DFT results

Compound & Symmetry & Case & expt. & Theory & Remark & Result \\
\hline
ordered Cd₀.₈Hg₀.₂S₀.₈Se₀.₂ & #8 & (010) face, t_film = 6.2 Å & - & SOGGA & - & IP 5.66 eV \\
ordered W₀.₅Mo₀.₅GeSi & #123 & (110) face, t_film = 4.6 Å & - & HSE06 & - & calculated band gap E_g 0.00 eV \\
In₃NSb₂ & #119 & neutral V_In defect (next to 4 Sb), 30 atoms per supercell & - & r2SCAN+SOC & - & electronic DOS in a window of about ±0.4 eV centered on the Fermi energy 0.237 states/eV per atom \\
CaNbO₈VZr & #119 & - & - & r2SCAN & - & bulk modulus B_0 148 GPa \\
PuOF & P4/nmm & (100) surface, 7.8 Å film & - & HSE06 & doubtful: it includes the strain energy of another functional's geometry & surface energy γ 0.62 J/m² \\
R-Nb₂O₅ & - & - & Nb2O5 (amorphous): band gap 3.4 eV & r2SCAN+D3(BJ) & - & calculated maximum bandgap in the neighbourhood of the Fermi energy 2.718 eV; calculated highest occupied to lowest unoccupied eigenvalue gap 2.718 eV \\
BS₄SrY & #11 & Ge_B defect, site fraction 1/4 & - & HSE06 & - & calculated maximum bandgap in the neighbourhood of the Fermi energy 2.271 eV; calculated highest occupied to lowest unoccupied eigenvalue gap 0.000 eV \\
HfNb2V3N6 & P3m1 & Mo substituting for Nb (site 2 of 2), 1 in 8 & - & HSE06 & - & electronic DOS in a window of about ±0.4 eV centered on the Fermi energy 0.199 states/eV per atom \\
LuS₃Sc & #62 & - & - & PBEsol & - & enthalpy of formation -1.92 eV atom⁻¹ \\
BiMg₂O₄ & #141 & neutral V_Mg defect, 28 atoms per supercell & - & PBEsol & - & electronic DOS in a window of about ±0.4 eV centered on the Fermi energy 0.190 states/eV per atom \\
Cu₂MgSnTe₄ & #111 & - & - & PET-OMAD-S (machine-learned potential) & - & G_H 15.42 GPa; Young's modulus (Voigt–Reuss–Hill average) 41.64 GPa; C11 58.71 GPa; C12 39.61 GPa; C13 39.93 GPa; C33 59.51 GPa \\
H2V2O5 & C2/m & (100) surface, 6.0 Å film & - & r2SCAN+D3(BJ) & - & E_vac − E_CBM 4.93 eV \\
Au₄Cu & #139 & - & - & r2SCAN+SOC & - & calculated band gap E_g 0.00 eV \\
FeSi₂Zr₆ & #157 & neutral Fe_Si defect, 27-atom host supercell, chemical potentials taken from the elemental phases & - & PET-OMat-S (machine-learned potential) & - & E_f 2.37 eV \\
suredaite (PbS₃Sn) & - & (010) face, t_film = 3.9 Å & - & r2SCAN & - & surface energy γ 0.19 J/m² \\
HfTaS2Se2 & Cm & sheet, 1 layer & - & r2SCAN+D3(BJ) & doubtful & work function 4.95 eV \\
HgMgS₃Zn & #5 & - & - & r2SCAN & - & a-axis length 5.640 Å; unit-cell edge length b 17.05 Å; unit-cell edge length c 3.983 Å \\
Mg₂Pd₃Sb & #164 & (112̄0) face, t_film = 9.1 Å & - & r2SCAN & - & work function 4.13 eV \\
Pb₃S₂Se₂Sn & #123 & - & - & PET-OMat-S (machine-learned potential) & - & C44 13.04 GPa; Poisson's ratio (Hill) 0.292; longitudinal wave speed c_L in a polycrystal 3.368 km/s; polycrystalline transverse sound velocity 1.825 km/s; elastic Debye temperature θ_D 199.4 K \\
BW₂ & #140 & neutral V_B defect, 24 atoms per supercell & - & r2SCAN & - & average nearest-neighbor outward relaxation at the defect site -0.031 Å; largest displacement of a host atom 0.055 Å \\
CdZn4S5 & Imm2 & (100) surface, 7.7 Å film & - & LDA & - & IP 6.31 eV \\
Ga₂GePd₈ & #71 & (001) face, t_film = 11.4 Å & - & r2SCAN+SOC & - & electronic DOS in a window of about ±0.2 eV centered on the Fermi energy 0.404 states/eV per atom \\
Cs₄O₄Rh & #12 & - & - & PBEsol & - & photon energy at which the absorption coefficient reaches 10 μm⁻¹ 1.786 eV; reflectivity at 589 nm 28.51 %; optical constant n at 589 nm 2.286; optical constant k at λ = 589 nm 1.412; optical constant n at 193 nm 1.766; optical constant k at λ = 193 nm 1.021 \\
AgCa₃Mg₂ & #123 & (110) face, t_film = 10.5 Å & - & PBEsol & - & electronic DOS in a window of about ±0.2 eV centered on the Fermi energy 0.915 states/eV per atom \\
CoIn₅Yb & #123 & neutral Coᵢ defect, 28 atoms per supercell & - & r2SCAN+rVV10 & doubtful: the average over energy may be far from the value at the Fermi level itself, and can even change the other way & electronic DOS in a window of about ±0.4 eV centered on the Fermi energy 1.224 states/eV per atom \\
CaIrTa & #129 & - & - & PBEsol & - & electronic DOS in a window of about ±0.2 eV centered on the Fermi energy 0.664 states/eV per atom \\
Mn9Si2Ge & P-3m1 & - & - & r2SCAN & - & Poisson's ratio (Hill) 0.058; longitudinal wave speed c_L in a polycrystal 5.208 km/s; polycrystalline transverse sound velocity 3.567 km/s; elastic Debye temperature θ_D 493.3 K \\
CrMoPt₆ & #187 & - & - & r2SCAN+rVV10 & - & net spin moment 0.41 μB/atom \\
Al₃PdTa₂ & #194 & (101̄0) face, t_film = 13.4 Å & - & HSE06 & - & work function 4.26 eV \\
Al₃Si₂Y₂ & #12 & (001) face, t_film = 6.4 Å & - & r2SCAN & - & work function 3.50 eV \\
GeSe₂ & #122 & neutral Se_Ge defect, Ge-rich limit, 30-atom supercell & - & SCAN & doubtful: it includes the strain energy of another functional's geometry & E_f 2.79 eV \\
C₂In₂TaTi₃ & #156 & Zr_Ta defect, site fraction 1/4 & - & r2SCAN & - & electronic DOS in a window of about ±0.4 eV centered on the Fermi energy 0.361 states/eV per atom \\